Calculated properties

Q: What does r2SCAN+rVV10//rev-vdW-DF2 give for CF<sub>2</sub>* dissociation to CF* + F* at the (211) surface of iridium (remark: the same calculation in rev-vdW-DF2 missed its lab check)?
A: The activation barrier from the adsorbed reactant is 0.68 eV.